## rock salt GaN with Mg on 33.3% of the cation sites and Ta on 16.7% of the cation sites, stress-free, one quasi-random Ga24Mg16Ta8N48 cell
r²SCAN+rVV10 results
mean Bader charge of Ga: 1.72 e
mean Bader charge of Ta: 2.62 e
mean Bader charge of Mg: 1.72 e
mean Bader charge of N: -1.87 e

## wurtzite GaN with Sc on 12.5% of the cation sites, stress-free, one quasi-random Ga42Sc6N48 cell
r²SCAN+rVV10 results
mean Bader charge of Ga: 1.66 e
mean Bader charge of Sc: 1.90 e
mean Bader charge of N: -1.69 e

## polar orthorhombic (Pca21) ZrO2 with Ga on 6.25% of the cation sites and compensating vacancies on 1.56% of the O sites, (001) film at +1% biaxial strain, one quasi-random Zr30Ga2O63 cell
r²SCAN+rVV10 results
mean Bader charge of Ga: 2.00 e
mean Bader charge of Zr: 2.69 e
mean Bader charge of O: -1.34 e

## Ca-Nb codoped zincblende GaN with 4.17% and 2.08% of the cations replaced, respectively, no applied stress, one SQS realization with cell contents Ga45Ca2NbN48
r²SCAN+rVV10 results
mean Bader charge of Ga: 1.65 e
mean Bader charge of Nb: 2.37 e
mean Bader charge of Ca: 1.43 e
mean Bader charge of N: -1.65 e

## hexagonal wurtzite GaN, (0001) film, εxx = εyy = +3%
r²SCAN+rVV10 results
mean Bader charge of Ga: 1.66 e
mean Bader charge of N: -1.66 e

## tetragonal (P42/nmc) Hf0.5Zr0.5O2:Ga with Ga at a cation-site fraction of 6.25% and compensating V_O at an O-site fraction of 1.56%, Hf15Zr15Ga2O63 SQS supercell, one configuration, matched to the polar phase's (111) plane at 0% biaxial strain, own lowest-energy orientation
r²SCAN+rVV10 results
remark: the tetragonal cell is distorted, and is tetragonal only on average
mean Bader charge of Ga: 1.99 e
mean Bader charge of Hf: 2.73 e
mean Bader charge of Zr: 2.69 e
mean Bader charge of O: -1.35 e

## wz-GaN with a cation-site Gd concentration of 16.7%, (0001) thin film under +3% biaxial strain, one quasirandom Ga40Gd8N48 supercell
r²SCAN+rVV10 results
mean Bader charge of Ga: 1.62 e
mean Bader charge of Gd: 1.93 e
mean Bader charge of N: -1.67 e

## Lu-substituted GaN in the layered hexagonal phase, kept flat, with Lu at 16.7% cation-site occupancy, epitaxially strained to the (0001) plane of the wurtzite phase at +1% biaxial strain, single Ga40Lu8N48 SQS
r²SCAN+rVV10 results
mean Bader charge of Ga: 1.68 e
mean Bader charge of Lu: 1.95 e
mean Bader charge of N: -1.72 e

## zinc blende GaN with Be on 12.5% of the cation sites and compensating vacancies on 4.17% of the N sites, stress-free, one quasi-random Ga42Be6N46 cell
r²SCAN+rVV10 results
mean Bader charge of Ga: 1.63 e
mean Bader charge of Be: 1.72 e
mean Bader charge of N: -1.72 e

## Y-substituted GaN in the layered hexagonal phase, kept flat, with Y at 16.7% cation-site occupancy, epitaxially strained to the (0001) plane of the wurtzite phase at 0% biaxial strain, single Ga40Y8N48 SQS
r²SCAN+rVV10 results
mean Bader charge of Ga: 1.66 e
mean Bader charge of Y: 2.00 e
mean Bader charge of N: -1.72 e

## Sc-substituted GaN in the layered hexagonal phase, kept flat, with Sc at 25% cation-site occupancy, epitaxially strained to the (0001) plane of the wurtzite phase at -1% biaxial strain, single Ga36Sc12N48 SQS
r²SCAN+rVV10 results
mean Bader charge of Ga: 1.68 e
mean Bader charge of Sc: 1.88 e
mean Bader charge of N: -1.73 e

## cubic rocksalt (B1) GaN with 41.7% yttrium substitution on the cation sublattice, no applied stress, one SQS realization with cell contents Ga28Y20N48
r²SCAN+rVV10 results
mean Bader charge of Ga: 1.58 e
mean Bader charge of Y: 2.01 e
mean Bader charge of N: -1.76 e